the reaction CF2O* → CF2* + O* on Rh(211) was studied in rev-vdW-DF2, where its dTS(O-C), breaking bond equals 2.09 Å, its imaginary frequency of the transition state (magnitude, rigid slab) equals 355 cm⁻¹, its net QTAIM charge on the adsorbate in the transition state equals -0.73 e and its zero-point energy contribution to the forward activation barrier equals -0.04 eV.
Within rev-vdW-DF2, HCOOH* → CHOH* + O* on Co(0001) (remark: the barrier may be far too high, as the path may not begin at the reactant's lowest pose) is found to have a dTS(O-C), breaking bond of 1.92 Å, an imaginary frequency of the transition state (magnitude, rigid slab) of 232 cm⁻¹, a net QTAIM charge on the adsorbate in the transition state of -0.73 e and a zero-point energy contribution to the forward activation barrier of -0.04 eV.
the loss of one O atom from adsorbed HCOOH to the Ru(0001) surface, leaving CHOH* and O*, at a CO precoverage of 5.9 per nm² (surface cell area 1.02 nm²) was studied in rev-vdW-DF2, where its dTS(O-C), breaking bond equals 1.79 Å, its imaginary frequency of the transition state (magnitude, rigid slab) equals 254 cm⁻¹, its net QTAIM charge on the adsorbate in the transition state equals -0.55 e and its zero-point energy contribution to the forward activation barrier equals -0.06 eV.